At the PBEsol level, Mn3PtNi4 (space group I4/mmm) shows a computed band gap Eg of 0.00 eV.

According to SOGGA, Sr2OsZnO6 (space group C2/m) (remark: doubtful: it includes the strain energy of another functional's geometry) has a heat of formation of -1.94 eV atom⁻¹.